First-principles data

Compound, Space group, Case, Functional, Remark, Result
zinc-blende GaAs, -, "substitutional Si impurity at the Ga site next to a substitutional N impurity at the As site (Si(Ga)–N(As)), charge 0, spin 1/2, about Cs symmetry, nucleus: Ga with 1 N at 2.16 Å and 3 As at 2.50 to 2.51 Å, 3.34 Å from the atom with the most spin, mean of 2 alike", DFT-HSE06, this charge is never the stable one; probably depends on the cell's size, N↑ − N↓ in the atom's Voronoi cell 0.073 electrons; spin-up minus spin-down s occupation in the atom's PAW sphere 0.036 electrons; spin-up minus spin-down p occupation in the atom's PAW sphere 0.020 electrons; integrated d spin density inside the atomic PAW sphere 0.001 electrons
HfN, Fm-3m, "yttrium impurity atoms dissolved, chemical potentials bounded by the elemental phases or spontaneous vacancy formation, competing compounds not considered", RPBE on r²SCAN geometries, the same calculation in r2SCAN missed its lab check, "Hf-rich equilibrium activation enthalpy of diffusion via V_Hf, with its most stable site as the zero of energy 5.09 eV; Q (V_Hf mechanism, equilibrium, N-rich, from the most stable site) 4.32 eV"
product complex of the gas-phase reaction Mo(N(CH3)2)4 + Si(OH)(NH2)3 → Mo(OSi(NH2)3)(N(CH3)2)3 + HN(CH3)2, -, singlet; second reactant: a molecular model of a silanol on nitride; surface modeled: silicon nitride, PBE0-D3(BJ)//ωB97X-D3(BJ), not checked against measurements; spin-contaminated, ΔH_298 with respect to the isolated reactants -61.0 kJ/mol
glassy La2Si2O7, -, "reaction La-O + H2S → La-SH + H-O of one molecule with one La-O bond, one representative 2.43 Å bond, the attacked lanthanum having 6 O neighbours and the leaving O having 1 Si and 2 La neighbours at 116° and 136° from the bond, pre-reaction complex", r²SCAN+rVV10, a learned potential made the glass; other bonds change too, QTAIM charge of the attacked La center 2.22 e; Bader charge of the leaving oxygen -1.53 e; q_Bader(S of the molecule) 0.01 e; q_Bader(transferred H) 0.02 e
wurtzite ZnO, P6_3mc, "substitutional C impurity at the O site (C(O)), net magnetization 0 μB (q = +6), 1 μB (q = +5), metastable geometry for q = +6", DFT-HSE06, "one charge is never the lowest (negative U); an unsure charge correction; one vibration describes it poorly; such barriers missed their lab check, and real ones can be far lower", "hole capture barrier Eb (classical, CCD, initial charge state q = +5) 0.11 eV"
gas-phase dissociative ionization e⁻ + ScCl2(NEt2) → ScCl(NEt2) + Cl⁺ + 2 e⁻, -, -, r²SCAN-D4//ωB97X-D3(BJ), not checked against measurements, thermodynamic threshold energy at 0 K 18.33 eV
cubic Y2O3, Ia-3, "vacancy on the O sublattice next to a substitutional Ca impurity at the Y site (V(O)–Ca(Y)), charge 0, spin 1/2, on the Y site with 6 O at a mean 2.28 Å, about C1 symmetry, nucleus: O with 4 Y at 2.22 to 2.36 Å, 2.22 Å from the atom with the most spin", DFT-HSE06, -, spin-up minus spin-down p occupation in the atom's PAW sphere 0.013 electrons
wurtzite-type AlN with magnesium substituted on 8.33% and silicon on 8.33% of the cation sites, -, "(0001) film, equibiaxial strain +1%, one SQS realization (Al40Mg4Si4N48), lowest unconstrained path found for polarization switching in 48 f.u.", r²SCAN+rVV10, not checked against measurements, polarization switching barrier 83.3 meV per formula unit
sixfold-coordinated site on ScF3(100), -, "top Sc atom (originally bonded to 6 F) carrying 2 py (py = pyridine), 1.62 nm² surface cell", r²SCAN+rVV10, a state may be metastable, "Bader charge of the Sc atom 2.25 e; Σq_Bader over the ligands 0.23 e; Δz(Sc), outward positive -0.11 Å; shortest Sc–surface bond length 1.97 Å; remaining surface coordination of the Sc atom, ligands excluded 5"
HfO2, Pca2_1, "substitutional Ti impurity at the Hf site (Ti(Hf)), charge +1, spin 1/2, about C1 symmetry, nucleus: O with 1 Ti at 1.89 Å and 2 Hf at 2.22 to 2.52 Å, 2.29 Å from the atom with the most spin", r²SCAN on HSE06 geometries, "a lower, rearranged state exists; the electron may be partly the host's own; in a test radical the isotropic part was over 25% off the all-electron value", ¹⁷O A_iso -59.4 MHz; anisotropic part b of the ¹⁷O hyperfine interaction (A∥ = a_iso + 2b) -58.5 MHz
gaseous Ti(CH2tBu)Cl3, -, name: trichloro(neopentyl)titanium, r²SCAN-D4//ωB97X-D3(BJ), not checked against measurements, vertical ionisation energy (VIE) 9.43 eV; vertical electron affinity EA_v 1.43 eV; EA_adiab 1.95 eV; vertical photodetachment energy of the anion 2.26 eV
the gas-phase protolysis WO(NH2)F3 + NH3 → WO(NH2)2F2 + HF, -, -, collision-limit rate theory on PW6B95-D3(BJ)//ωB97X-D3(BJ), "the same calculation in ωB97M-V missed its lab check on rates; no saddle was found, and the real rate may be far lower", "log10 rate constant (upper bound, cm3 molecule-1 s-1, 100 °C, high-P limit) -15.6; log10 rate constant (upper bound, cm3 molecule-1 s-1, 200 °C, high-P limit) -14.3; log10 rate constant (upper bound, cm3 molecule-1 s-1, 300 °C, high-P limit) -13.5; log10 rate constant (upper bound, cm3 molecule-1 s-1, 400 °C, high-P limit) -12.9"